Q: What does r2SCAN give for Y2CoNi4Sn3 (P-4m2)?
A: The formation energy is -0.42 eV/atom.

Q: What does PBEsol give for MgCdPbSnTe4 (P2/m)?
A: The formation energy is -0.42 eV/atom.

Q: What does PBEsol give for Ga<sub>6</sub>InP<sub>3</sub>Sb<sub>4</sub> (R3m, No. 160)?
A: The formation energy is -0.12 eV/atom.

Task: estimate the PBEsol result for Hf<sub>3</sub>Al<sub>2</sub>YC<sub>5</sub>N (P1, No. 1).
Answer: formation energy -0.46 eV/atom